Calculated properties

Within r2SCAN+rVV10, the (0 0 1) facet of InS₃Sb (space group P2₁/m) is found to have a γ_surf of 0.13 J/m2. Within DFT (r2SCAN), Ge₂Rh₃Sn (space group P6̄2m) is found to have a bulk modulus of 163 GPa. MgPo (space group F-43m) was studied in r2SCAN+rVV10, where its cell volume per atom equals 36.4 Å^3/atom. CuO₇Ta₂Zn (space group Pca2₁) was studied in r2SCAN+U, where its net magnetic moment μ equals 0.00 μB/atom. Within r2SCAN0, HfK₂O₃ (space group Pmc2₁) is found to have an E_form of -2.64 eV atom⁻¹. Within DFT-PBEsol, the (2 1 1) facet of tantalum disilicide (space group I4/mmm) is found to have a γ_surf of 2.50 J/m2. The (1 0 1) facet of B₂F₇NO (space group P2₁) was studied in r2SCAN+rVV10, where its γ_surf equals 0.20 J/m2. Within DFT (r2SCAN), Mo3Bi2 (space group I4/mmm) is found to have a bulk modulus of 55 GPa. RbKB24N24(N3)2 (space group P1) was studied in hybrid DFT (HSE06), where its calculated band-gap energy equals 4.70 eV. Within DFT (r2SCAN), the (010) surface of Zn5CrSn5N12 (space group Pc) (no spin) is found to have an ionisation energy of 5.24 eV. The (0 0 1) facet of O₅RuSr₃ (space group P4/mbm) was studied in DFT (r2SCAN), where its γ_surf equals 0.72 J/m2. Cu₂O₂Sr (space group I4₁/amd) was studied in r2SCAN+U, where its E_form equals -1.61 eV atom⁻¹. C₆Na₃S (space group Immm) was studied in DFT-PBEsol, where its E_form equals -0.29 eV atom⁻¹. Within a fit to the RPA's screening (on r2SCAN's bands), BaGeSi (space group Pmn2₁) is found to have a screening parameter μ of 1.16 Å⁻¹. CrMoNaO₆Sr (space group F4̄3m) was studied in a learned potential, on a structure that the potential relaxed and DFT didn't, where its MLIP-relaxed volume (no DFT relaxation) equals 11.39 Å^3/atom, its MLIP formation energy (MLIP-relaxed structure, no DFT relaxation) equals -2.446 eV atom⁻¹ and its machine-learned force field energy above the hull of competing phases (MLFF-optimised geometry, not optimised by DFT) equals 84 meV/atom. Within r2SCAN with independent particles and r2SCANh's gap, at 1550 nm, BaS₅SeSrZr₂ (space group Pmc2₁) (gap: own, wavelength: 1550, thickness: 500) is found to have a refractive index n at 1550 nm (below the direct band gap) of 2.84 and a birefringence at 1550 nm (if below the direct band gap) of 0.104. Within r2SCAN+rVV10 with independent particles and HSE06's gap, where absorption reaches 1 per μm, K₁₂Pr₁₀S₂₀Se₃ (space group P2) (gap: HSE06, wavelength: 589, thickness: 500) (remark: by direct transitions alone, 0.30 eV above the indirect gap) is found to have an E(α = 1 μm⁻¹) of 1.94 eV. Within r2SCAN+rVV10, the (0 1 1) facet of F₁₃NO₂W₂ (space group P1̄) is found to have an ionisation energy of 8.83 eV. BBeC₂LiMg (space group Pmma) was studied in DFT (r2SCAN), where its net magnetic moment μ equals 0.00 μB/atom. TlMoF4 (space group P21/c) (temperature: 300) was studied in DFT (r2SCAN), where its four-phonon (4ph) share of scattering among the phonons responsible for heat transport at 300 K from the Peierls–Boltzmann equation in r2SCAN equals 26.1 % and its thermal-conductivity-weighted median phonon mean free path at 300 K from r2SCAN BTE calculations equals 1.3 nm. Within r2SCAN+rVV10, CdIn₂P₄Sn (space group I4̄) (temperature: 300) is found to have a r2SCAN Boltzmann-transport lattice thermal conductivity κl along the best-conducting direction at 300 K of 25.82 W/(m K), an isotopically pure average lattice thermal conductivity at 300 K (r2SCAN, BTE) of 26.27 W/(m K), a four-phonon (4ph) share of scattering among the phonons responsible for heat transport at 300 K from the Peierls–Boltzmann equation in r2SCAN of 19.9 %, a thermal-conductivity-weighted median phonon mean free path at 300 K from r2SCAN BTE calculations of 403.8 nm, an a-axis lattice thermal conductivity at 300 K (r2SCAN, phonon BTE) of 25.82 W/(m K) and a r2SCAN lattice thermal conductivity κL in the b direction at 300 K from the phonon Boltzmann equation of 25.82 W/(m K). Bi₃Te₄ (space group R3̄m) was studied in r2SCAN+D4, where its net magnetic moment μ equals 0.00 μB/atom. Within the Boltzmann equation for a metal (on r2SCAN's electron-phonon coupling, with PBEsol's spin-orbit correction), SiTaTe (space group P4/nmm) (spin-orbit: if heavy) is found to have a phonon contribution to the electrical resistivity at 300 K at the r2SCAN level, with any spin-orbit coupling (SOC) correction included of 38.88 μΩ·cm, a phonon-limited electrical resistivity at 300 K in the lowest-resistivity direction of 28.13 μΩ·cm, a ρ_max/ρ_min over crystal directions of 5.85, an electron MFP at 300 K (r²SCAN, incl. SOC correction if any) of 6.5 nm, a Drude relaxation time at 300 K (r2SCAN, with any spin-orbit correction) of 12.8 fs and a r2SCAN resistivity of a square wire of width 8 nm at 300 K, including any spin-orbit correction of 45.0 μΩ·cm. Within r2SCAN+rVV10, LuOSi₃ (space group P3̄m1) (temperature: 300) is found to have a r2SCAN Boltzmann-transport lattice thermal conductivity κl along the best-conducting direction at 300 K of 21.54 W/(m K), an isotopically pure average lattice thermal conductivity at 300 K (r2SCAN, BTE) of 16.32 W/(m K), a four-phonon (4ph) share of scattering among the phonons responsible for heat transport at 300 K from the Peierls–Boltzmann equation in r2SCAN of 4.6 %, a thermal-conductivity-weighted median phonon mean free path at 300 K from r2SCAN BTE calculations of 41.6 nm, an a-axis lattice thermal conductivity at 300 K (r2SCAN, phonon BTE) of 21.54 W/(m K) and a r2SCAN lattice thermal conductivity κL in the b direction at 300 K from the phonon Boltzmann equation of 21.54 W/(m K). Within r2SCAN+U, B₂NiO₆Ti (space group R3̄) is found to have a largest local moment of 1.73 μ_B, a net magnetization of 0.00 T and a FM stabilisation energy against the most favourable competing order of -2 meV per magnetic atom. BaBiIO₂ (space group I4₁/amd) was studied in HSE06+D3, where its calculated band-gap energy equals 3.87 eV. BaO₆PbTi₂ (space group Amm2) was studied in DFT (r2SCAN), where its calculated density equals 6.95 g cm⁻³, its decomposition energy ΔEd (compound minus competing phases) equals 7 meV/atom and its energy of cohesion equals 6.10 eV atom⁻¹. Within hybrid DFT (HSE06), SiS2F12 (space group Pnnm) is found to have a calculated band-gap energy of 7.46 eV. BC₂F₁₅Se (space group P1) (gap: G0W0) was studied in derived from HSE06, and from the Bethe-Salpeter equation (on r2SCAN's bands, from G0W0's gap), with any spin-orbit correction, where its spin-orbit-corrected transition energy of the lowest dipole-allowed exciton equals 5.86 eV. Within DFT (r2SCAN), Ba₅Bi₆O₁₈ (space group P1) is found to have a photon-energy span of the optically clear window above the lowest-lying plasmon mode of 0.37 eV, a hyperbolic bandwidth of 0.61 eV, a C* (CIE L*C*h) of 6, a CIELAB L* of 43, a red–green coordinate a* of -3 and a CIE 1976 colour parameter b* of -5. Within r2SCAN+rVV10, NSn₂Th (space group P4/nmm) is found to have a maximum plasma frequency over all directions of 7.38 eV and a plasma frequency anisotropy (ωp,max − ωp,min) of 6.55 eV. Within r2SCAN+rVV10, Tl3InTe4 (space group I-42m) is found to have a cell volume per atom of 32.9 Å^3/atom.